r²SCAN gives Ce4Pd10In21 (C2/m) an electrons per atom (filled shells, Ce 5d) of 2.3, a band centre from the Fermi level (filled shells, Ce 5d) of -2.39 eV, an electrons per atom (filled shells, Ce 4f) of 1.2, a band centre from the Fermi level (filled shells, Ce 4f) of -0.44 eV, an electrons per atom (filled shells, Pd 4d) of 9.3 and a band centre from the Fermi level (filled shells, Pd 4d) of -3.34 eV.
r²SCAN gives La2PtAl3 (R-3m, no. 166) an electrons per atom (filled shells, Al 3p) of 2.1 and a band centre from the Fermi level (filled shells, Al 3p) of -2.88 eV.
r²SCAN gives ZrAs2O7 (Pnnm, no. 58) an electrons per atom (filled shells, Zr 4d) of 1.7, a band centre from the valence band top (filled shells, Zr 4d) of -3.39 eV, an electrons per atom (filled shells, As 4s) of 0.4, a band centre from the valence band top (filled shells, As 4s) of -8.79 eV, an electrons per atom (filled shells, As 4p) of 1.1 and a band centre from the valence band top (filled shells, As 4p) of -4.73 eV.
r2SCAN+rVV10 gives C10H8F3NO3S (P2_1, no. 4) an electrons per atom (filled shells, N 2p) of 3.6, a band centre from the valence band top (filled shells, N 2p) of -5.15 eV, an electrons per atom (filled shells, S 3p) of 2.6, a band centre from the valence band top (filled shells, S 3p) of -5.39 eV, an electrons per atom (filled shells, F 2p) of 5.2 and a band centre from the valence band top (filled shells, F 2p) of -6.31 eV.
r²SCAN gives Ti5Ta2Nb5 (C2/m, no. 12) an electrons per atom (filled shells, Ti 3d) of 2.8, a band centre from the Fermi level (filled shells, Ti 3d) of -1.25 eV, an electrons per atom (filled shells, Ta 5d) of 4.1, a band centre from the Fermi level (filled shells, Ta 5d) of -1.65 eV, an electrons per atom (filled shells, Nb 4d) of 4.4 and a band centre from the Fermi level (filled shells, Nb 4d) of -1.55 eV.
r2SCAN+U predicts that PbCuAs2O7 (P2_1/c, no. 14) has an electrons per atom (filled shells, As 4s) of 0.5, a band centre from the valence band top (filled shells, As 4s) of -8.91 eV, an electrons per atom (filled shells, As 4p) of 1.2, a band centre from the valence band top (filled shells, As 4p) of -5.04 eV, an electrons per atom (filled shells, O 2p) of 5.0 and a band centre from the valence band top (filled shells, O 2p) of -2.78 eV.
r²SCAN predicts that BaMgZn2In2 (P-3m1, no. 164) has an electrons per atom (filled shells, Ba 5p) of 6.0, a band centre from the Fermi level (filled shells, Ba 5p) of -13.84 eV, an electrons per atom (filled shells, Zn 3d) of 10, a band centre from the Fermi level (filled shells, Zn 3d) of -7.57 eV, an electrons per atom (filled shells, In 5s) of 1.6 and a band centre from the Fermi level (filled shells, In 5s) of -5.69 eV.
r²SCAN predicts that FeNi2Rh (I-4m2, no. 119) has an electrons per atom (filled shells, Fe 3d) of 6.5, a band centre from the Fermi level (filled shells, Fe 3d) of -3.35 eV, an electrons per atom (filled shells, Ni 3d) of 8.8, a band centre from the Fermi level (filled shells, Ni 3d) of -2.26 eV, an electrons per atom (filled shells, Rh 4d) of 8.4 and a band centre from the Fermi level (filled shells, Rh 4d) of -2.93 eV.
r²SCAN gives SrLaAu4 (Immm, no. 71) an electrons per atom (filled shells, La 5d) of 2.2, a band centre from the Fermi level (filled shells, La 5d) of -2.87 eV, an electrons per atom (filled shells, La 4f) of 0.2, a band centre from the Fermi level (filled shells, La 4f) of -2.45 eV, an electrons per atom (filled shells, Au 5d) of 9.7 and a band centre from the Fermi level (filled shells, Au 5d) of -4.62 eV.
r2SCAN+rVV10 gives C11H19Cl4N3O2Sn (P-1) an electrons per atom (filled shells, Cl 3p) of 5.5 and a band centre from the valence band top (filled shells, Cl 3p) of -1.10 eV.
r²SCAN predicts that Pd2GaSb (P21/c) has an electrons per atom (filled shells, Sb 5s) of 1.6, a band centre from the Fermi level (filled shells, Sb 5s) of -9.75 eV, an electrons per atom (filled shells, Sb 5p) of 3.2 and a band centre from the Fermi level (filled shells, Sb 5p) of -3.97 eV.
r²SCAN gives Sc8P3Te4S (R-3m, no. 166) an electrons per atom (filled shells, Sc 3d) of 1.9, a band centre from the Fermi level (filled shells, Sc 3d) of -2.94 eV, an electrons per atom (filled shells, P 3p) of 4.1, a band centre from the Fermi level (filled shells, P 3p) of -3.61 eV, an electrons per atom (filled shells, Te 5s) of 1.7 and a band centre from the Fermi level (filled shells, Te 5s) of -12.27 eV.
r²SCAN gives Rh2SnBi (Pmc21) an electrons per atom (filled shells, Rh 4d) of 8.5, a band centre from the Fermi level (filled shells, Rh 4d) of -2.40 eV, an electrons per atom (filled shells, Sn 5s) of 1.4, a band centre from the Fermi level (filled shells, Sn 5s) of -7.66 eV, an electrons per atom (filled shells, Sn 5p) of 2.5 and a band centre from the Fermi level (filled shells, Sn 5p) of -3.26 eV.
r²SCAN predicts that Ba4Cu2O7 (P21/c) has an electrons per atom (filled shells, Ba 5p) of 5.9, a band centre from the valence band top (filled shells, Ba 5p) of -10.77 eV, an electrons per atom (filled shells, Cu 3d) of 9.1, a band centre from the valence band top (filled shells, Cu 3d) of -2.94 eV, an electrons per atom (filled shells, O 2p) of 5.2 and a band centre from the valence band top (filled shells, O 2p) of -1.73 eV.
r²SCAN gives Cm6ZrO12 (R-3, no. 148) an electrons per atom (filled shells, Cm 6d) of 1.2, a band centre from the Fermi level (filled shells, Cm 6d) of -3.57 eV, an electrons per atom (filled shells, Cm 5f) of 7.0, a band centre from the Fermi level (filled shells, Cm 5f) of -1.60 eV, an electrons per atom (filled shells, Zr 4d) of 1.7 and a band centre from the Fermi level (filled shells, Zr 4d) of -3.82 eV.
r²SCAN predicts that LiSrInO3 (P2_1/m, no. 11) has an electrons per atom (filled shells, In 5s) of 0.6, a band centre from the valence band top (filled shells, In 5s) of -4.24 eV, an electrons per atom (filled shells, In 5p) of 0.8, a band centre from the valence band top (filled shells, In 5p) of -2.41 eV, an electrons per atom (filled shells, O 2p) of 5.2 and a band centre from the valence band top (filled shells, O 2p) of -1.25 eV.
r²SCAN gives RbTaV2O8 (Pnma, no. 62) an electrons per atom (filled shells, Rb 4p) of 6.0, a band centre from the valence band top (filled shells, Rb 4p) of -8.07 eV, an electrons per atom (filled shells, Ta 5d) of 2.3, a band centre from the valence band top (filled shells, Ta 5d) of -3.62 eV, an electrons per atom (filled shells, V 3d) of 2.9 and a band centre from the valence band top (filled shells, V 3d) of -2.84 eV.
r²SCAN gives Nb4B3C2 (Cmcm, no. 63) an electrons per atom (filled shells, Nb 4d) of 4.0, an electrons per atom (filled shells, B 2p) of 2.4, an electrons per atom (filled shells, C 2p) of 3.2 and a band centre from the Fermi level (filled shells, C 2p) of -4.54 eV.
r²SCAN predicts that Ag2PbTiF8 (P2/m, no. 10) has an electrons per atom (filled shells, Ag 4d) of 9.9, a band centre from the valence band top (filled shells, Ag 4d) of -0.99 eV, an electrons per atom (filled shells, Pb 6s) of 1.9, a band centre from the valence band top (filled shells, Pb 6s) of -5.93 eV, an electrons per atom (filled shells, Pb 6p) of 0.6 and a band centre from the valence band top (filled shells, Pb 6p) of -4.50 eV.
r²SCAN gives Nb2RhPt6 (C2/m, no. 12) an electrons per atom (filled shells, Nb 4d) of 4.1, a band centre from the Fermi level (filled shells, Nb 4d) of -3.57 eV, an electrons per atom (filled shells, Rh 4d) of 8.3, a band centre from the Fermi level (filled shells, Rh 4d) of -3.05 eV, an electrons per atom (filled shells, Pt 5d) of 8.9 and a band centre from the Fermi level (filled shells, Pt 5d) of -3.78 eV.
r²SCAN gives Bi2B8O15 (P2_1, no. 4) an electrons per atom (filled shells, O 2p) of 4.9 and a band centre from the valence band top (filled shells, O 2p) of -3.48 eV.
r²SCAN gives CoRuP4 (P2/m, no. 10) an electrons per atom (filled shells, Co 3d) of 7.9, a band centre from the Fermi level (filled shells, Co 3d) of -2.48 eV, an electrons per atom (filled shells, Ru 4d) of 7.3, a band centre from the Fermi level (filled shells, Ru 4d) of -3.36 eV, an electrons per atom (filled shells, P 3p) of 3.4 and a band centre from the Fermi level (filled shells, P 3p) of -4.44 eV.
r²SCAN gives La2RhSi3 (P6/mmm) an electrons per atom (filled shells, La 5d) of 2.1, a band centre from the Fermi level (filled shells, La 5d) of -2.42 eV, an electrons per atom (filled shells, La 4f) of 0.2, a band centre from the Fermi level (filled shells, La 4f) of -1.72 eV, an electrons per atom (filled shells, Rh 4d) of 8.4 and a band centre from the Fermi level (filled shells, Rh 4d) of -2.49 eV.
r²SCAN gives Sr3BiV3O12 (C2/m) an electrons per atom (filled shells, Bi 6s) of 1.8, a band centre from the valence band top (filled shells, Bi 6s) of -8.07 eV, an electrons per atom (filled shells, Bi 6p) of 1.2, a band centre from the valence band top (filled shells, Bi 6p) of -3.75 eV, an electrons per atom (filled shells, V 3d) of 3.0 and a band centre from the valence band top (filled shells, V 3d) of -3.08 eV.
r²SCAN gives YMg2Pd (Cmcm, no. 63) an electrons per atom (filled shells, Y 4d) of 2.4, a band centre from the Fermi level (filled shells, Y 4d) of -1.77 eV, an electrons per atom (filled shells, Pd 4d) of 9.5 and a band centre from the Fermi level (filled shells, Pd 4d) of -3.45 eV.
r²SCAN gives Hf5SnGe2 (I4/mcm, no. 140) an electrons per atom (filled shells, Hf 5d) of 3.1, a band centre from the Fermi level (filled shells, Hf 5d) of -1.84 eV, an electrons per atom (filled shells, Sn 5s) of 1.2, a band centre from the Fermi level (filled shells, Sn 5s) of -8.24 eV, an electrons per atom (filled shells, Sn 5p) of 3.1 and a band centre from the Fermi level (filled shells, Sn 5p) of -2.94 eV.
r²SCAN predicts that TaVPd (P4/nmm, no. 129) has an electrons per atom (filled shells, Ta 5d) of 3.9, a band centre from the Fermi level (filled shells, Ta 5d) of -2.50 eV, an electrons per atom (filled shells, V 3d) of 3.9, a band centre from the Fermi level (filled shells, V 3d) of -1.36 eV, an electrons per atom (filled shells, Pd 4d) of 9.2 and a band centre from the Fermi level (filled shells, Pd 4d) of -3.77 eV.
r²SCAN predicts that CaRh2In3 (Cmcm, no. 63) has an electrons per atom (filled shells, Rh 4d) of 8.5, a band centre from the Fermi level (filled shells, Rh 4d) of -2.28 eV, an electrons per atom (filled shells, In 5s) of 1.2, a band centre from the Fermi level (filled shells, In 5s) of -5.85 eV, an electrons per atom (filled shells, In 5p) of 2.1 and a band centre from the Fermi level (filled shells, In 5p) of -3.09 eV.
r²SCAN predicts that CdGaAsS (R3m, no. 160) has an electrons per atom (filled shells, Cd 4d) of 10, a band centre from the valence band top (filled shells, Cd 4d) of -8.33 eV, an electrons per atom (filled shells, Ga 4s) of 1.0, a band centre from the valence band top (filled shells, Ga 4s) of -6.89 eV, an electrons per atom (filled shells, Ga 4p) of 1.8 and an electrons per atom (filled shells, As 4s) of 1.5.
r²SCAN gives SrCaAgSi3 (Fmmm) an electrons per atom (filled shells, Ag 4d) of 9.8, a band centre from the Fermi level (filled shells, Ag 4d) of -5.76 eV, an electrons per atom (filled shells, Si 3p) of 3.5 and a band centre from the Fermi level (filled shells, Si 3p) of -3.08 eV.
r2SCAN+rVV10 predicts that Pd3RhTe8 (C2/m, no. 12) has an electrons per atom (filled shells, Te 5p) of 4.1 and a band centre from the Fermi level (filled shells, Te 5p) of -3.43 eV.
r²SCAN predicts that TlAsS2O8 (R-3, no. 148) has an electrons per atom (filled shells, Tl 6s) of 2.0, a band centre from the valence band top (filled shells, Tl 6s) of -2.44 eV, an electrons per atom (filled shells, Tl 6p) of 0.4, a band centre from the valence band top (filled shells, Tl 6p) of -4.01 eV, an electrons per atom (filled shells, As 4s) of 1.8 and a band centre from the valence band top (filled shells, As 4s) of -8.10 eV.